Computed values

| Compound | Space group | Theory | Formation energy [eV per atom] |
|---|---|---|---|
| V2WIr5 | Pbam, no. 55 | DFT (r2SCAN) | -0.44 |